Calculated properties

| Crystal | Space group | System | Functional | Remark | Mean electron effective mass [m_e] |
|---|---|---|---|---|---|
| WMoSe2Te2 | P3m1 | - | DFT (LDA) | doubtful: the k-points may have missed a band edge, or a crossing of bands | 0.53 |
| brownmillerite barium indium oxide | - | under uniaxial strain of -2.25% in the [100] direction, other dimensions fixed | DFT (PBEsol) | - | 0.26 |
| GaZrTaO6 | P42nm | at 7.5 GPa | DFT (PBE) | - | 0.88 |
| ScInCS | P3m1, no. 156 | - | PBE+D3(BJ) | doubtful | 1.38 |
| pyrochlore Y₂Mn₂O₇ | - | -2.25% strain applied along the [001] axis | DFT (PBEsol) | doubtful | 1.10 |
| Hf₂ZrS₆ | - | two-dimensional crystal, biaxially strained in plane by +1.5% | DFT (PBEsol) | doubtful | 0.48 |
| Pb₂ZrSnO₆ | Pmm2, no. 25 | - | mBJ | - | 0.39 |
| Al2SeS | P-6m2 | - | DFT (LDA) | - | 0.67 |
| Ga3PAs2 | Cm | -1.2% uniaxial strain along [001] | DFT (PBE) | - | 0.05 |
| K₂NbSbO₆ | Fm3̄m, no. 225 | - | DFT (PBE) | - | 0.34 |
| Li₂MgNb₂O₇ | I4/mmm, no. 139 | - | DFT (PBE) | - | 0.44 |
| NaLiNb₂O₆ | R3, no. 146 | +1% (0001) biaxial strain | DFT (r2SCAN) | - | 1.17 |